- zinc blende SiC, neutral V_C center, 32-site supercell, μ_Si at the Si-rich limit: SevenNet-0 (machine-learned potential) E_f 2.4 eV